[DFT-r2SCAN] gallium zinc oxide (amorphous, 2 Ga per 1 Zn), O atom (bonded to 2 Ga and 1 Zn; 3.44 Å from the defect) at interstitial H (charge -1; as a hydroxyl; nearest metals Ga at 2.4 Å, Zn at 2.5 Å, Zn at 2.6 Å, Zn at 2.6 Å and Ga at 2.7 Å) (remark: such values missed their lab check; a learned potential made the glass; metals trap two of the electrons; includes a lasting rearrangement of the glass): ¹⁷O C_Q = 5.27 MHz, η (EFG) = 0.58
[HSE06 on r2SCAN geometries] low-density amorphous InGaZnO₄ (5.24 g/cm³), O atom (bonded to 3 In; to 4 In without the defect; 3.00 Å from the defect) at an O vacancy with one H 3.9 Å away (charge -1; as H on metal; the missing O was bonded to 2 In and 1 Ga; the metals nearest to the vacant site are In at 1.6 Å, In at 2.0 Å, In at 2.9 Å, In at 3.5 Å and Ga at 3.5 Å) (remark: such values missed their lab check; a learned potential made the glass; metals trap two of the electrons, and in HSE06 such forms are almost never as stable as charge +1): ¹⁷O C_Q = 5.86 MHz
[HSE06 on r2SCAN geometries] amorphous InGaZnO_x (In/Ga/Zn molar ratio 2/1/2), O atom (bonded to 1 In, 1 Ga and 1 Zn; 3.54 Å from the defect) at interstitial H (charge +1; as a hydroxyl; nearest metals In at 2.5 Å, In at 2.5 Å, In at 2.7 Å, Zn at 3.0 Å and In at 3.3 Å) (remark: such values missed their lab check; a learned potential made the glass): ¹⁷O C_Q = 4.54 MHz
[HSE06 on r2SCAN geometries] amorphous In-Ga oxide (In:Ga = 1:5), O atom (bonded to 3 Ga; 2.04 Å from the defect) at interstitial H (charge -1; as a hydroxyl; nearest metals Ga at 2.3 Å, Ga at 2.8 Å, Ga at 2.8 Å, Ga at 2.8 Å and Ga at 3.2 Å) (remark: such values missed their lab check; a learned potential made the glass; the structure isn't a minimum in HSE06; metals trap two of the electrons, and in HSE06 such forms are almost never as stable as charge +1; the sign means little, as η is near 1): ¹⁷O C_Q = 3.82 MHz